Computed values

| compound | symmetry | functional | remark | result |
|---|---|---|---|---|
| MgZnO2 | P3m1 | r2SCAN | signs depend on the cell's orientation | ionic Pockels tensor component r13^ion -1.02 pm/V; ionic Pockels tensor component r51^ion -0.84 pm/V; ionic Pockels tensor component r22^ion -0.27 pm/V; ionic Pockels tensor component r33^ion -1.03 pm/V |
| AuInSe2 (gold indium selenide) | No. 121 | r²SCAN and r²SCAN+rVV10 | signs depend on the cell's orientation | ionic Pockels tensor component r41^ion 0.77 pm/V; ionic Pockels tensor component r63^ion -0.30 pm/V |
| Zn(NH3)CO3 | No. 33 | r²SCAN and r²SCAN+rVV10 | signs depend on the cell's orientation | ionic Pockels tensor component r42^ion -1.61 pm/V; ionic Pockels tensor component r33^ion -1.61 pm/V; ionic Pockels tensor component r23^ion -0.55 pm/V; ionic Pockels tensor component r13^ion 0.13 pm/V; ionic Pockels tensor component r51^ion -0.40 pm/V |
| CdInPS | No. 160 | r²SCAN and r²SCAN+rVV10 | signs depend on the cell's orientation | ionic Pockels tensor component r33^ion 0.21 pm/V; ionic Pockels tensor component r22^ion -0.16 pm/V; ionic Pockels tensor component r51^ion 0.18 pm/V; ionic Pockels tensor component r13^ion 0.11 pm/V |
| CuAlBr4 (copper(I) tetrabromoaluminate) | No. 112 | r²SCAN and r²SCAN+rVV10 | signs depend on the cell's orientation | ionic Pockels tensor component r63^ion -1.61 pm/V; ionic Pockels tensor component r41^ion -1.54 pm/V |
| Pb4Zr3TiO12 | Pm | r2SCAN | signs depend on the cell's orientation | ionic Pockels tensor component r33^ion 14.6 pm/V; ionic Pockels tensor component r62^ion -9.99 pm/V; ionic Pockels tensor component r21^ion -5.98 pm/V; ionic Pockels tensor component r53^ion -5.98 pm/V; ionic Pockels tensor component r11^ion -5.11 pm/V; ionic Pockels tensor component r42^ion 3.16 pm/V |
| KAs | P212121 | r²SCAN and r²SCAN+rVV10 | signs depend on the cell's orientation | ionic Pockels tensor component r41^ion 0.59 pm/V; ionic Pockels tensor component r52^ion 0.43 pm/V; ionic Pockels tensor component r63^ion 0.10 pm/V |
| LaBiO3 (lanthanum bismuth oxide) | No. 161 | r2SCAN | signs depend on the cell's orientation | ionic Pockels tensor component r33^ion -8.64 pm/V; ionic Pockels tensor component r13^ion -6.23 pm/V; ionic Pockels tensor component r51^ion -6.19 pm/V; ionic Pockels tensor component r22^ion -3.49 pm/V |